a shorted capacitor of tetragonal (P4mm) PbTiO3 (001) between RuO2-ended SrRuO3(001) electrodes (17 cation planes thick, ending in PbO, cubic perovskite SrRuO3 strained to fit the film, abrupt single-domain model, with La in place of all the outermost cations at its top interface, polarized away from the top interface) was studied in r²SCAN+rVV10 (remark: not checked against measurements; sensitive to spin; carriers spilled into the film in r2SCAN+rVV10, so barriers and fields reflect a pinned band edge, not the interface), where its electric displacement field in the film's middle equals 78.1 μC/cm².
Within rev-vdW-DF2, Al(N(CH3)2)3 adsorbed on Al/Sc-terminated Al3Sc(111) precovered with 6.9 Cl per nm² (2.03 nm² cell) (remark: the layer rearranges into a higher form than its reference, and a lower one may exist) is found to have a shortest bond from adsorbate Al to surface Al of 2.76 Å, a shortest bond from adsorbate Al to surface Sc of 3.05 Å, a shortest bond from adsorbate N to surface Sc of 2.34 Å, a shortest bond from adsorbate N to surface Al of 2.04 Å, a longest Al-N bond length within the adsorbate of 1.95 Å and a longest C-N bond length within the adsorbate of 1.49 Å.
An F atom (bonded to C of the surface) of reacted XeF2 (split into Xe (with no bond to the surface), CH3F (with CH3 from the slab, with no bond to the surface) and F (on Si)) on (111)-oriented silicon with its outermost atoms capped 1:1 by CH3 (coverage 0.87 per nm²) was studied in HSE06 ΔSCF on r²SCAN+rVV10 geometries (remark: its lab check passed, but had no case like this; other products may be lower), where its core-level F 1s binding energy (from the vacuum level of the adsorbate-free surface, calibrated to one measured line) equals 691.31 eV.
Within rev-vdW-DF2, solid Al2(CH2SiMe3)4(dmae)2 (CH2SiMe3 has SMILES C[Si](C)(C)[CH2-]) (molecular crystal, space group C2/c, 2 formula units per primitive cell, hypothetical packing copied from the In analogue) is found to have a density of 1.085 g/cm³ and a lattice constant along the unique axis of 17.301 Å.
Within r²SCAN-D4/SMD//B3LYP-D4, zinc–oxygen bond breaking in Zn(OH)(H2O)2–OZn(OH)(H2O)2 on reaction with HBr in water (cluster model of an oxide of indium, gallium, zinc or tin, for example IGZO or ITO) (3 further explicit waters, etchant at 1 mol/L, its parts already together, a path on which the metal first binds the new group) (remark: this method missed its lab check; the metal has fewer neighbors than in many solids, so may react far more easily than its film; the metal may hold too few waters; ωB97M-V's barriers on metals are below measured ones; forms with a further bridge, which can be much lower, were left out) is found to have a Gibbs energy barrier at 25 °C (largest rise from the reactants or any minimum reached first) of 43.1 kJ/mol and a log10 of the Eyring rate per bond in s⁻¹ (25 °C, 1 mol/L of preassociated etchant) of 5.2.
Within transition-state theory with Eckart tunneling on CCSD(T)//ωB97X-D3(BJ), the gas-phase formation of AlBrF2 and HF from AlF3 and HBr by protonolysis (remark: the same calculation in ωB97M-V missed its lab check on rates; overstated, as the saddle lies below the reactants; its basis overbinds saddles with such heavy atoms, so the barrier is probably too low) is found to have a log10 of the rate constant in cm³ molecule⁻¹ s⁻¹ (100 °C, high-pressure limit) of -12.8, a log10 of the rate constant in cm³ molecule⁻¹ s⁻¹ (200 °C, high-pressure limit) of -12.1, a log10 of the rate constant in cm³ molecule⁻¹ s⁻¹ (300 °C, high-pressure limit) of -11.9 and a log10 of the rate constant in cm³ molecule⁻¹ s⁻¹ (400 °C, high-pressure limit) of -11.9.
Within HSE06+D3(BJ), a Mo vacancy near the interface of a-HfO2 on single-layer MoS2 (3.1 Å into the monolayer MoS2 from interface 2, at a site bonded to 6 S) (remark: one site in one model; the carrier is trapped on other atoms nearby; this method missed its lab check) is found to have an isotropic Mo-95 hyperfine coupling of the atom with the most spin (charge state -3) of 33.0 MHz.
Ag on Si's site in 4H-SiC (P63mc) (4H polytype, charge 0, spin 3/2, on the hexagonal site of Si, about C3v symmetry, nucleus: C with 4 Si at 1.88 Å, 4.77 Å from the atom with the most spin, mean of 6 alike) was studied in r²SCAN on HSE06 geometries (remark: in a test radical the isotropic part was over 25% off the all-electron value), where its isotropic ¹³C hyperfine coupling a equals 4.97 MHz and its axial ¹³C hyperfine coupling b (A∥ = a + 2b) equals 1.28 MHz.
Within LAK ΔSCF on r²SCAN geometries, an O atom (neighbours Ga at 1.84 Å (which has 4 O), Zn at 1.87 Å (3 O), Zn at 1.91 Å (4 O); 3.13 Å from the defect) at an O vacancy holding one H (charge +1; as H on metal; the missing O was bonded to 1 Ga and 2 Zn; nearest metals Ga at 1.7 Å, Zn at 2.0 Å, Zn at 2.2 Å, Zn at 2.9 Å and Zn at 3.8 Å) in amorphous Ga-Zn oxide (Ga:Zn = 1:1) (remark: not checked against measurements; a learned potential made the glass; without the cell's charged background, about 0.2 eV higher per unit of positive charge) is found to have a core-level O 1s binding-energy shift (relative to its element's mean in the defect-free film) of -0.55 eV.
An O atom (bonded to 1 Ga and 2 Zn; 3.73 Å from the defect) at interstitial H (charge +1; as a hydroxyl; nearest metals Zn at 2.4 Å, Ga at 2.4 Å, Zn at 2.6 Å, In at 2.7 Å and Ga at 3.3 Å) in amorphous In-Ga-Zn oxide (In:Ga:Zn = 1:1:4) was studied in r²SCAN (remark: such values missed their lab check; a learned potential made the glass; includes a lasting rearrangement of the glass), where its quadrupole coupling C_Q of ¹⁷O equals 4.40 MHz and its field-gradient asymmetry η equals 0.10.
Within r²SCAN+rVV10, perovskite CaTiO3 with 1 La for Ca and 1 Ga for Ti in 8 formula units (one quasi-random cell, stress-free, space group P1, pseudocubic axes a ≤ b ≤ c) (remark: not checked against measurements; the perovskite cell's tilts and polarity may come from its cation order) is found to have a mean bond angle at the anions that join octahedra of 155.1 degrees and a largest deviation of a cell angle from 90° of 0.8 degrees.
Within (RPA+rSE)@PBEsol//r²SCAN+rVV10, the reaction H2S(g) → S(surface) + H2(g) on S-adsorbed Ge(100) (θ = 6.3 S/nm², clean starting surface: p(2×2), buckled dimers) (1.28 nm² cell) (remark: r2SCAN+rVV10 missed its lab check on metals; a rebuilt layer, which a real surface needn't reach) is found to have a mean reaction energy (from zero up to this coverage) of -1.14 eV.
a Si vacancy near the interface of ZrO2/SiO2 on Si(001) (7.2 Å into the Si from interface 1, the upper (001) face of Si against SiO2, at a site bonded to 4 Si) was studied in HSE06 (remark: one site in one model; a nearby site is lower; a lower state of another sort isn't counted; this method missed its lab check), where its vertical level above valence band of Si (charge +1 to 0) equals 0.43 eV, its relaxation energy after the vertical transition (charge +1 to 0) equals 0.17 eV and its mass-weighted displacement ΔQ between the charge states (+1/0) equals 6.2 amu^½ Å.
The Mg_Hf–Ti_Hf complex in polar orthorhombic hafnium dioxide (Pca2_1, orthorhombic) (in its lowest form at each charge) was studied in DD-r²SCAN (remark: not checked against measurements), where its relaxation volume (charge -2, Fermi level at the valence band top) equals -1.2 Å³, its relaxation volume (charge -2, Fermi level at the conduction band bottom) equals -4.8 Å³, its slope of the formation energy with tensile biaxial strain in the (001) plane (charge -2, Fermi level at the valence band top) equals 58 meV/% and its slope of the formation energy with tensile strain under uniaxial stress along [100] (charge -2, Fermi level at the valence band top) equals 39 meV/%.
Within r²SCAN, diffusion of the pair of substitutional Cl and a vacancy on Si sites along the coincidence interface of Si-terminated NiSi2(111) with Ti-terminated TiN(111) (matched at 7:12 surface cells, rotated by 10.9°, TiN strained by -2.8% and -2.8%) (remark: this method missed its lab check; an idealized interface) is found to have a segregation energy from the same defect in bulk NiSi2 (negative if bound) of -0.86 eV.
MoO2Br2(ads) on NH-precovered Mo(110) with a NH areal density of 10.7 × 10^14 cm⁻² (1.12 nm² cell) was studied in rev-vdW-DF2 (remark: the layer rearranges into a higher form than its reference, and a lower one may exist), where its net Bader charge on the adsorbate equals -1.56 e, its work function change on adsorption equals 1.68 eV and its highest harmonic wavenumber of the adsorbate equals 760 cm-1.
Within ωB97X-D3(BJ), the reactant complex of the gas-phase ligand exchange Rh(Me-amd)(CO)2 + Al(CH3)3 → Rh(CH3)(CO)2 + Al(Me-amd)(CH3)2 (singlet; Me-amd: N,N'-dimethylacetamidinate) is found to have a Al-N distance (bond that the reaction forms) of 2.06 Å and a Al-N Mayer bond order (bond that the reaction forms) of 0.38.
The (7 5 -1) face of metallic rhodium (Fm-3m, cubic) (unreconstructed, vicinal to (110)) was studied in r²SCAN+rVV10 on rescaled PBEsol geometries (remark: not checked against measurements; run without spin, though a magnetic state lies lower), where its work function equals 4.66 eV.
Within HSE06 ΔSCF on r²SCAN+rVV10 geometries, a C atom (bonded to H and 2 C, and to Ti of the surface) of intact adsorbed pyrrole on bare (101) surface of anatase TiO2 (coverage 0.86 per nm²) is found to have a core-level C 1s binding energy (from the vacuum level of the adsorbate-free surface, calibrated to one measured line) of 289.62 eV.
A surface Al atom (bonded to 3 N, and to O of the adsorbate; level with the adsorbate-free surface's top heavy atom; one of 5 alike) beside reacted W(CO)6 (split into C6O5W (on Al and N) and O (on Al)) on clean AlN(10-10) (coverage 1.08 per nm²) was studied in PBEsol ΔSCF on r²SCAN+rVV10 geometries (remark: its lab check passed, but had no case like this; its calibration, in a metal, may not carry over; other products may be lower), where its core-level Al 2p3/2 binding energy (from the vacuum level of the adsorbate-free surface, calibrated to one measured line) equals 78.07 eV.
Within optB88-vdW//rev-vdW-DF2, the reaction Cu(C2H4)* → Cu* + C2H4* on Al/Cu-terminated θ-CuAl2(101) (remark: the same calculation in rev-vdW-DF2 missed its lab check) is found to have an activation barrier from the adsorbed reactant of 0.48 eV.
Within dielectric-dependent r²SCAN hybrid on r²SCAN geometries, P substituting for As at the As-core Lomer edge dislocation in gallium(III) arsenide (F-43m, cubic) (Burgers vector 1/2⟨110⟩, line along ⟨110⟩, glide plane (001), core structure: 5/7 ring, one defect per 16.0 Å of line) (remark: the same calculation in r2SCAN missed its lab check in Si; the crystal between the cell's cores is strongly sheared) is found to have a binding energy to the dislocation (positive if they attract, charge 0) of 0.31 eV.
the net reaction WCl5 (gas) + 5 Zn(C2H5)2 (gas) ⟶ W (solid) + 5 Zn(C2H5)Cl (gas) + 5 C2H4 (gas) + 5/2 H2 (gas) was studied in ωB97M(2) with measured sublimation enthalpies (remark: the same calculation in ωB97M-V missed its lab check), where its reaction enthalpy at 298 K equals -0.87 eV.
Within r²SCAN on r²SCAN+rVV10 geometries, a surface C atom (bonded to 3 H, and to O of the adsorbate; 1.0 Å below the adsorbate-free surface's top heavy atom) beside reacted O2 (turned into CH3O2 (with CH3 from the slab, on Si)) on amorphous SiO2 bearing 2.1 trimethylsiloxy (OSiMe3) groups and 2.1 OH per nm² (coverage 0.69 per nm²) (remark: one small patch, and a learned potential made the glass; the surface is metastable, as it has a lower form; other products may be lower) is found to have a Bader charge of C (ground state) of 0.50 e and a Bader charge of C (with the core hole, counting its charge) of -0.58 e.
Within r²SCAN+rVV10, a loss peak (mostly the antisymmetric N-H stretch of weakly hydrogen-bonded NH2 bonded to Hf and Si) in the infrared difference spectrum (after less before, reacting groups only, field normal to the surface, 20 cm-1 line width) of the step N-HfCl2(NH2)* + NH3 → N-HfCl(NH2)2* + HCl (earlier: HfCl4 binds at N-H and loses Cl as HCl, then NH3 replaces the grafted group's Cl with NH2, releasing HCl) on β-Si3N4(0001) with 6.0 NH2 and 6.0 NH per nm² (1.5 nm² cell) (remark: such values missed their lab check in r2SCAN+rVV10; the product may have lower forms) is found to have a harmonic wavenumber of 3580 cm-1.
the antipolar Pbca phase of Hf0.5Zr0.5O2 with 3.12% of the cations replaced by Al, another 3.12% by Sc and 1.56% of the O atoms removed for charge compensation (stress-free, one quasi-random Hf15Zr15AlScO63 cell) was studied in r²SCAN (remark: not checked against measurements), where its calculated band gap (counting any defect levels) equals 4.29 eV.
The point defect Ru_Si in silicon carbodiimide nitride (Aea2, orthorhombic) was studied in DD-RSH-CAM, where its distance from the Ru atom to its nearest neighbour, N (charge -1) equals 1.96 Å, its displacement of the Ru atom from the lattice site (charge -1) equals 0.34 Å, its distance from the Ru atom to its nearest neighbour, N (charge -2) equals 2.08 Å, its displacement of the Ru atom from the lattice site (charge -2) equals 0.57 Å, its distance from the Ru atom to its nearest neighbour, N (charge -3) equals 2.03 Å and its displacement of the Ru atom from the lattice site (charge -3) equals 0.86 Å.
The Cl_Se–H_i complex in zinc-blende ZnSe (charge 0, C2v symmetry, local vibrational mode: the 3rd highest of 4, a bend or wag of H across its bonds to Zn and Zn) was studied in r²SCAN, where its harmonic wavenumber equals 616 cm-1, its harmonic wavenumber (64-site cell, one k-point) equals 616 cm-1 and its harmonic wavenumber (D in place of the defect's H) equals 440 cm-1.
Within PBEsol on r²SCAN geometries, migration of the beryllium interstitial in hafnium metal (P6_3/mmc, hexagonal) (remark: not checked against measurements) is found to have a solution energy at the highest saddle (against bulk Be) of 2.67 eV.
The V_Ti–H_i complex in tetragonal strontium titanium oxide (charge -3, C1 but nearly Cs symmetry, atom: the defect's H, with 1 O as neighbours) was studied in r²SCAN (remark: the perfect host has unstable modes in r2SCAN), where its on-site force constant (stiffest axis, with all other atoms held) equals 45.6 eV/Å², its on-site force constant (middle axis, with all other atoms held) equals 1.47 eV/Å², its on-site force constant (softest axis, with all other atoms held) equals 1.44 eV/Å² and its harmonic zero-point energy with H less that with D equals 84 meV.
CH3CH(CH3)NC(CH2)NC(CH2)CH3(ads) → CH3C(CH2)NC(CH2)NC(CH3)CH3(ads) + H(ads) on Al/Cu-terminated η2-CuAl(001) in the b < c < a axis setting was studied in optB88-vdW//rev-vdW-DF2 (remark: not checked against measurements), where its reaction energy (each species adsorbed separately) equals 0.51 eV.
The Ge_Zr–Ge_Zr complex in monoclinic zirconium oxide (charge -2, atom: O with 1 Ge at 1.86 Å and 2 Zr at 2.20 to 2.24 Å, 1.9 Å from the defect) was studied in r²SCAN ΔSCF (remark: such values missed their lab check), where its core-level O 1s binding-energy shift (relative to the same site in the perfect crystal) equals -0.54 eV, its core-level O 1s binding-energy shift (relative to the mean over O's sites in the perfect crystal) equals -0.32 eV, its initial-state part of the O 1s shift (relative to the same site in the perfect crystal) equals -0.41 eV and its final-state (screening) part of the O 1s shift (relative to the same site in the perfect crystal) equals -0.13 eV.